Computed values

## Hf2V2CN3 (P4/mmm)
r²SCAN results
remark: doubtful
magnetic moment: 0.4 μB per atom

## Mn2BiS (C2/m)
r²SCAN results
magnetic moment: 2.2 μB per atom

## AlB2-type CrB2 (P6/mmm), +2.25% biaxial strain in the (11-20) plane, other dimensions held
GGA-PBEsol results
magnetic moment: 0.3 μB per atom

## TmSc2O4I (P4/mmm)
r²SCAN results
magnetic moment: 0.2 μB per atom

## A-Gd2O3
LDA results
magnetic moment: 2.8 μB per atom

## Eu3Sn2Se2Te3 (No. 160)
GGA-PBEsol results
magnetic moment: 2.1 μB per atom

## FeRh2In (No. 123)
GGA-PBEsol results
magnetic moment: 1.1 μB per atom

## AcCuTeO6 (No. 149)
r²SCAN results
magnetic moment: 0.2 μB per atom

## Ti2CoGa3 (No. 123)
r²SCAN+rVV10 results
magnetic moment: 0.1 μB per atom

## Heusler MnIr2Al
r²SCAN+rVV10 results
magnetic moment: 1.0 μB per atom

## MnTe (P63mc), on the lattice of CdTe
LDA results
magnetic moment: 2.5 μB per atom

## CrAu5 (No. 65), -2.25% biaxial (001) strain at constant perpendicular cell length
r²SCAN+rVV10 results
magnetic moment: 0.0 μB per atom

## Sc2Co2MnFeGe4 (C222)
PBEsol+SOC results
remark: not the ground state; doubtful: the result may owe much to the strain of another method's geometry
magnetic moment: 0.5 μB per atom

## Fe2Ga2Ge (No. 164)
PBEsol+SOC results
remark: not the ground state
magnetic moment: 0.6 μB per atom

## Ba2IrZnO6 (No. 225), under 12 GPa pressure
MS-B86bl results
remark: not the ground state
magnetic moment: 0.3 μB per atom

## hexagonal FeGe (No. 191), -2.4% strain applied along the [1-100] axis
r²SCAN+rVV10 results
magnetic moment: 1.1 μB per atom
experiment: unstrained FeGe (B20, P213): saturation moment per atom 0.5 μB (bulk, field-saturated helimagnet)